tetragonal Y₂Sb (100) in I4/mmm, tetragonal, film thickness 6.6 Å by DFT-PBEsol -> surface energy σ 1.0 J/m^2
tetragonal Mn₂Fe₃Pd₃Ni₂ (110) in P4mm, tetragonal, film thickness 7.6 Å by DFT-HSE06 (remark: not the ground state) -> total magnetic moment per atom 2.1 Bohr magnetons per atom